First-principles data

tetragonal BaPbSr2Ti4O12 (space group P4/mmm) was studied in AM05 (remark: doubtful: it includes the strain energy of another functional's geometry), where its mixing enthalpy with respect to P4/mmm BaSrTi2O6 and P4/mmm PbSrTi2O6 equals 0.251 meV/atom.